Computed values

| crystal | space group | theory | remark | mixing energy relative to InGaSe$_2$ and InAlSe$_2$ in the Pmn21 structure [meV atom⁻¹] |
|---|---|---|---|---|
| monoclinic ordered In$_{0.5}$Al$_{0.25}$Ga$_{0.25}$Se | Pm, No. 6 | HSE03 | doubtful: it includes the strain energy of another functional's geometry | 1.923 |